compound, system, functional, remark, computed minority-spin in-gap impurity band centroid above the valence band edge [eV], computed lower edge of the minority-spin impurity band in the gap relative to the VBM [eV], computed energy from the top of the valence band to the top of the minority-spin impurity band within the bandgap [eV], occupancy of the minority-spin in-gap impurity band [%], percentage nitrogen character of the dopant-induced in-gap band in the minority spin channel [%], weight on the first coordination shell of N of the minority-spin impurity band (IB) within the bandgap [%]
γ-InSe (R3m) with 6.25 at.% of the Se sublattice occupied by N (1.1×10^21 cm^-3), "bulk layered crystal, periodic array of neutral dopants, site beside 3 In (in its layer's upper half, along z), at the undoped r2SCAN+rVV10 lattice, site symmetry 3m, no spin-orbit coupling", r2SCAN on r2SCAN+rVV10 geometries, "not checked against measurements; another form is close in energy, and other methods may prefer it; its carriers are neither clearly free nor bound; the valence band edge is ill-defined", 0.25, -0.05, 0.35, 1, 41, 9